DFT results

## Ir65Ta35 (amorphous), rapidly cooled from the liquid state
r2SCAN on PBEsol geometries results
remark: a learned potential made the glass
estimated proportion of the projected density of states (PDOS) at E_F due to Ir: 68 %
estimated proportion of the projected density of states (PDOS) at E_F due to Ta: 32 %

## ZrN (zirconium nitride) [Fm-3m, No. 225], W randomly substituted for Zr, 12.0 defects per 100 lattice sites, i.e. 24% of the Zr sublattice
r2SCAN on PBEsol geometries results
approx. Zr share of PDOS(E_F): 48 %
approx. N share of PDOS(E_F): 16 %
approx. W share of PDOS(E_F): 37 %

## Ta36Si24C40 (amorphous), rapidly cooled from the liquid state
r2SCAN on PBEsol geometries results
remark: some light atoms bonded to each other; a learned potential made the glass
estimated proportion of the projected density of states (PDOS) at E_F due to Ta: 79 %
estimated proportion of the projected density of states (PDOS) at E_F due to Si: 8 %
estimated proportion of the projected density of states (PDOS) at E_F due to C: 13 %

## Ir54Ta36N10 (amorphous), rapidly cooled from the liquid state
r2SCAN on PBEsol geometries results
remark: a learned potential made the glass
estimated proportion of the projected density of states (PDOS) at E_F due to Ir: 63 %
estimated proportion of the projected density of states (PDOS) at E_F due to Ta: 35 %
estimated proportion of the projected density of states (PDOS) at E_F due to N: 2 %

## Mo (molybdenum) [Im-3m, No. 229], Sb randomly substituted for Mo, 12.0 for every 100 atomic sites of the perfect crystal
r2SCAN on PBEsol geometries results
approx. Mo share of PDOS(E_F): 97 %
approx. Sb share of PDOS(E_F): 3 %

## CuAl2 [I4/mcm], randomly placed W atoms on Al sites, 6.2 per 100 lattice sites, or 9% of the Al sites
r2SCAN on PBEsol geometries results
approx. Cu share of PDOS(E_F): 40 %
approx. Al share of PDOS(E_F): 26 %
approx. W share of PDOS(E_F): 35 %

## Ti36Al24C40 (amorphous), rapidly cooled from the liquid state
r2SCAN on PBEsol geometries results
remark: some light atoms bonded to each other; not fully relaxed; a learned potential made the glass
estimated proportion of the projected density of states (PDOS) at E_F due to Ti: 86 %
estimated proportion of the projected density of states (PDOS) at E_F due to Al: 4 %
estimated proportion of the projected density of states (PDOS) at E_F due to C: 10 %

## Mo60Si15O25 (amorphous), rapidly cooled from the liquid state
r2SCAN on PBEsol geometries results
remark: a learned potential made the glass
estimated proportion of the projected density of states (PDOS) at E_F due to Mo: 94 %
estimated proportion of the projected density of states (PDOS) at E_F due to Si: 1 %
estimated proportion of the projected density of states (PDOS) at E_F due to O: 4 %

## Ni2Al3 [P-3m1, No. 164], randomly located oxygen interstitial defects (O_i), 6.0 per 100 lattice sites, begun near sites of Ni, with those atoms pushed between the sites instead
r2SCAN on PBEsol geometries results
remark: not fully relaxed
approx. Al share of PDOS(E_F): 14 %
approx. Ni share of PDOS(E_F): 84 %
approx. O share of PDOS(E_F): 2 %